| Formula | Symmetry | Case | Theory | Remark | Highest-frequency Γ mode without LO–TO splitting [cm-1] |
|---|---|---|---|---|---|
| Co₅Mn₃ intermetallic | No. 25 | - | PET-OMat-S (machine-learned potential) | without LO-TO splitting | 278 |
| C₇H₄F₂Se | No. 11 | pressure: 1 GPa | HSE06+D3 | without LO-TO splitting | 3227 |
| MnCd₄Se₄Te | No. 82 | - | DFT (PBEsol) | without LO-TO splitting | 216 |
| Be₈ZrTa₃ intermetallic | No. 69 | - | PET-OMat-S (machine-learned potential) | without LO-TO splitting | 702 |
| NaLi2Rh3Se6 | R-3 | - | DFT (PBEsol) | without LO-TO splitting | 255 |
| LuZr₄In intermetallic | No. 65 | - | DFT (PBEsol) | without LO-TO splitting | 190 |
| potassium lead chloride (K₂PbCl₄) | No. 12 | - | DFT (PBEsol) | without LO-TO splitting | 220 |
| Co₂PtNi₃ intermetallic | No. 166 | - | MACE-MPA-0 (machine-learned potential) | without LO-TO splitting | 263 |